DFT results

At the DFT (r2SCAN) level, IrInSn3 (space group Pmma) shows a ρλ product along the least favorable axis of 20.8 ×10⁻¹⁶ Ω m².